DFT results

We ran GGA-PBEsol on the band of the umbrella of GeH3 bonded to Si (one mode per cell) at the reacting site after the step GeH4(g) → GeH3* + H* (at an adatom and the nearest rest atom (bare Si and bare Si)) on clean Si(111)-2×2 with adatoms (1.5 nm² surface cell) (remark: the product may have lower forms) and found that its ν̃_harm is 736 cm-1.

When the band of the bend of OH bonded to Hf and Si (one mode per cell) at the reacting site after the step O-H* + HfBr4 → O-HfBr3* + HBr on hydroxylated (101) face of α-cristobalite SiO2 with 4.9 OH nm⁻² present as single silanols (1.6 nm² surface cell) is calculated with rev-vdW-DF2 (remark: such values missed their lab check in r2SCAN+rVV10; the product may have lower forms), the ν̃_harm is 1129 cm-1.